PBEsol's harmonic phonons, and in part a learned potential's expansion of a structure that it relaxed and DFT didn't predicts that MgI2 in Fd-3m, No. 227 has a zero-point shift of the gap of -132 meV, a shift of the gap at 300 K from the static crystal's of -252 meV and a change of the gap with temperature near 300 K of -0.603 meV/K.

r2SCANh gives ZnAl2S4 in R-3m a formation energy of -1.1 eV per atom.